[PBEsol] Ti2Nb2VN5 (space group #107), (100) in-plane biaxial strain of +2%: c-axis lattice parameter = 21.77 Å, crystal density = 6.733 g/cm3, average nearest-neighbour interatomic distance = 2.103 Å, distance from niobium to the closest atom in its first coordination shell = 2.092 Å, distance from Nb to its farthest first-shell neighbor = 2.272 Å, strain along the (100) plane normal = -1.581 %
[PBEsol] YScN2 (space group P4/mmm): ΔEf = -1.9 eV/atom